With r²SCAN+U, we obtain for rhombohedral TiF3 in R-3c a spin moment of Ti of 0.72 μB.
Calculations on B19 PdTi in Pmma, No. 51 with hybrid DFT (HSE06) yield a spin moment of Ti of 0.60 μB.
Calculations on tistarite (Ti₂O₃) with B3LYP yield a spin moment of Ti of 0.58 μB.
With rev-vdW-DF2, we obtain for Ti₂Na₂Sb₂O in I4/mmm, No. 139 a spin moment of Ti of 0.00 μB.